{"formula": "orthorhombic MgZn2S3", "sg": "Imm2", "case": "holes", "xc": "r²SCAN+SOC", "Seebeck coefficient at 600 K (doping 1e+18 per cm³) [μV/K]": 717, "Seebeck coefficient at 600 K (doping 1e+19 per cm³) [μV/K]": 519, "Seebeck coefficient at 600 K (doping 1e+20 per cm³) [μV/K]": 324, "Seebeck coefficient at 600 K (doping 1e+21 per cm³) [μV/K]": 145}
{"formula": "rhombohedral Y6UO12", "sg": "R-3", "case": "evaluated at temperature T = 600 K", "xc": "r2SCAN meta-GGA", "cubic forces at classical thermal displacements percent of harmonic": 20, "four phonon percent of heat carrying phonons scattering": 16, "tunnelling percent of conductivity": 26}
{"formula": "rhombohedral Rb2Nb6VCl18", "sg": "R-3", "case": "evaluated at temperature T = 300 K", "xc": "r²SCAN+U", "median free path (heat carriers) [nm]": 40, "median speed (heat carriers) [km/s]": 2.0, "median lifetime (heat carriers) [ps]": 16}
{"formula": "monoclinic NaLa2TaO6", "sg": "P21/c", "case": "evaluated at temperature T = 300 K", "xc": "r2SCAN meta-GGA", "frequency below which heat is carried (50%) [cm-1]": 43, "frequency below which heat is carried (90%) [cm-1]": 159}
{"formula": "La3ZnAlS7", "sg": "P63", "xc": "r2SCAN meta-GGA", "mean on site force constant (La) [N/m]": 109, "mean on site force constant (Zn) [N/m]": 138, "mean on site force constant (Al) [N/m]": 212, "mean on site force constant (S) [N/m]": 117}
{"formula": "orthorhombic AlSnO(BO3)", "sg": "Pnma", "xc": "r2SCAN meta-GGA", "vibrational free energy (50 K) [meV/atom]": 95, "vibrational free energy (100 K) [meV/atom]": 94, "vibrational free energy (200 K) [meV/atom]": 87, "vibrational free energy (298 K) [meV/atom]": 75, "vibrational free energy (600 K) [meV/atom]": 7, "vibrational free energy (1000 K) [meV/atom]": -135}
{"formula": "trigonal BaPtV2O8", "sg": "P-3", "case": "evaluated at temperature T = 600 K", "xc": "r2SCAN meta-GGA", "median free path (heat carriers) [nm]": 4.7, "median speed (heat carriers) [km/s]": 2.1, "median lifetime (heat carriers) [ps]": 2.3}
{"formula": "monoclinic Ba2FeAs2O6", "sg": "C2/m", "case": "evaluated at temperature T = 300 K", "xc": "r²SCAN+U", "lattice thermal conductivity within one 100 nm grain (a) [W/(m K)]": 1.9, "lattice thermal conductivity within one 100 nm grain (b) [W/(m K)]": 1.6, "lattice thermal conductivity within one 100 nm grain (c) [W/(m K)]": 0.77}
{"formula": "tetragonal Ta2FePdSn2", "sg": "I-42d", "xc": "r2SCAN meta-GGA", "largest longitudinal e [C/m²]": 1.36, "largest longitudinal d [pC/N]": 8.9, "largest shear d [pC/N]": 19.0, "size of hydrostatic d [pC/N]": 0.0, "largest longitudinal g [mV m/N]": 29.0, "largest thickness coupling k2 [%]": 2.3}
{"formula": "tetragonal CuMg2GaS4", "sg": "I-42m", "case": "electrons", "xc": "r²SCAN+SOC", "highest power factor over relaxation time (300 K) [×10¹⁰ W/(m K² s)]": 3.2, "highest power factor over relaxation time (600 K) [×10¹⁰ W/(m K² s)]": 11, "highest power factor over relaxation time (900 K) [×10¹⁰ W/(m K² s)]": 24}
{"formula": "cubic HfAuAl", "sg": "F-43m", "case": "evaluated at temperature T = 300 K", "xc": "r2SCAN meta-GGA", "frequency below which heat is carried in 100 nm grains (50%) [cm-1]": 75, "frequency below which heat is carried in 100 nm grains (90%) [cm-1]": 144}
{"formula": "HfZrO4", "sg": "P-4m2", "xc": "r2SCAN meta-GGA", "percent change of axes for 1 percent of volume (a)": 0.24, "percent change of axes for 1 percent of volume (c)": 0.52}
{"formula": "orthorhombic LaRhIr", "sg": "Imma", "xc": "PBEsol+SOC", "highest phonon energy [meV]": 28}
{"formula": "tetragonal RhTaO4", "sg": "I41md", "case": "electrons", "xc": "HSE06+SOC", "highest power factor over relaxation time (300 K) [×10¹⁰ W/(m K² s)]": 10, "highest power factor over relaxation time (600 K) [×10¹⁰ W/(m K² s)]": 24, "highest power factor over relaxation time (900 K) [×10¹⁰ W/(m K² s)]": 32}
{"formula": "orthorhombic BaMgAs2", "sg": "Fmm2", "case": "electrons", "xc": "r²SCAN+SOC", "remark": "The undoped crystal's own electrons and holes change the coefficient by 10 μV/K or more up to 10¹⁹ per cm³ at 300 K, up to 10¹⁹ at 600 K and up to 10²⁰ at 900 K, and the second set's often at heavier doping and lower temperature too. Those values hang on the gap, and on giving electrons and holes the same relaxation time. r2SCAN usually makes a gap too narrow. HSE06 gives these bands a gap of 0.12 eV", "Seebeck coefficient at 600 K (doping 1e+18 per cm³) [μV/K]": -99, "Seebeck coefficient at 600 K (doping 1e+19 per cm³) [μV/K]": -98, "Seebeck coefficient at 600 K (doping 1e+20 per cm³) [μV/K]": -80}
{"formula": "rhombohedral SnGeTe2", "sg": "R-3m", "xc": "HSE06+SOC", "undoped carriers of each sign (300 K) [per cm³]": 2.6e+16, "undoped carriers of each sign (600 K) [per cm³]": 1.4e+18, "undoped carriers of each sign (900 K) [per cm³]": 9.7e+18}